Simulation summary

## hexagonal ZrCl₃ (zirconium trichloride) in P6₃/mcm, (101̄0) biaxial strain, ε = -2.4%
r2SCAN+rVV10 results
remark: doubtful: the average over energy may be far from the value at the Fermi level itself, and can even change the other way
density of states within about 0.2 eV of the Fermi energy: 0.300 states/eV per atom

## monoclinic Mo₄S₃Se₅ in Cm
PBE+D3(BJ) results
E_f: -0.80 eV atom⁻¹

## rhombohedral HgMgS₂ in R3m
DFT-LDA results
theoretical smallest valence-to-conduction band gap at the same k-point: 0.680 eV

## rhombohedral BiSbSTe₂ in R3m
GW (G₀W₀@PBE) results
theoretical bandgap energy: 0.26 eV

## rhombohedral MnCaSSe in R3m
PET-OMat-S (machine-learned potential) results
remark: not the ground state
C44: 30.68 GPa
Poisson's ratio νH in the Hill approximation: 0.296
longitudinal wave speed cL in a polycrystal: 5.019 km/s
isotropic aggregate VS: 2.701 km/s
Debye temperature derived from elastic moduli: 321.9 K

## monoclinic Ti₃HfN₄ in C2/m
DFT (PBE) results
average volume per atom: 10.2 Å3/atom

## tetragonal Al₂GaPAs₂ in I4̄m2
DFT (PBE) results
hole effective mass (harmonic mean over directions): 0.211 m₀

## rhombohedral Zr₂Hf₂N₃ in R3m
r2SCAN+rVV10 results
density of states within about 0.2 eV of the Fermi energy: 0.634 states/eV per atom